Ag3Ba2Mg5 (Ibam)
functional: r²SCAN
product of resistivity and electron mean free path along the least favourable axis: 27.6 ×10⁻¹⁶ Ω m²

As2CaCuSr (Cmc2_1)
functional: r²SCAN
product of resistivity and electron mean free path along the least favourable axis: 56.0 ×10⁻¹⁶ Ω m²